First-principles data

ferroelectric orthorhombic HfO2, Si_{Hf}–Si_{Hf} complex by HSE06 -> (+/0) CTL above the VBM 1.10 eV, (+/0) CTL below the CBM 4.98 eV, (0/2-) CTL above the VBM 4.53 eV, (0/2-) CTL below the CBM 1.55 eV
Cu4SiP8 in I41/a, Va_{P}, 16f (0.15, 0.48, 0.1) by r²SCAN with HSE06 band edges (remark: further charges may be stable) -> (0/-) CTL above the VBM 0.30 eV, (0/-) CTL below the CBM 1.62 eV, (-/2-) CTL above the VBM 1.35 eV, (-/2-) CTL below the CBM 0.57 eV, (2-/3-) CTL above the VBM 1.70 eV, (2-/3-) CTL below the CBM 0.22 eV
HgBeSe2 in Pna21, Li on Be's site by r²SCAN with HSE06 band edges (remark: further charges may be stable) -> (0/-) CTL above the VBM 0.33 eV, (0/-) CTL below the CBM 1.59 eV
Sr2CuO2Br in R-3m, Ce on Sr's site by DD-RSH-CAM (remark: further charges may be stable) -> (2+/+) CTL above the VBM 0.80 eV, (2+/+) CTL below the CBM 4.71 eV, (+/0) CTL above the VBM 4.42 eV, (+/0) CTL below the CBM 1.10 eV